- amorphous Ti0.7Ta0.3O2.15 on 4H-SiC: r2SCAN with hybrid band edges (remark: a learned potential made the glass; this method failed a lab check: barrier for electrons) conduction-band edge of Ti$_{0.7}$Ta$_{0.3}$O$_{2.15}$ above that of 4H-SiC -0.268 eV
- CuMnAs(001) contact to cubic CdS(100): r2SCAN+rVV10 with HSE06 band edges (remark: this method failed a lab check: a barrier's change between two metals on one substrate) Schottky barrier height for electrons 0.87 eV, Schottky barrier height for holes 1.24 eV
- PtTeSe/PtSeTe van der Waals heterostructure: r2SCAN+rVV10 E$_{b}$ 15.34 meV/Å^2, interlayer separation 3.509 Å, interface dipole energy 0.328 eV
- TaN(10$\bar{1}$1) [P$\bar{6}$m2]/Tl$_{2}$BeF$_{4}$(001): r2SCAN+rVV10 (remark: this method failed a lab check: work of separation) interfacial work of separation 1.64 J/m^2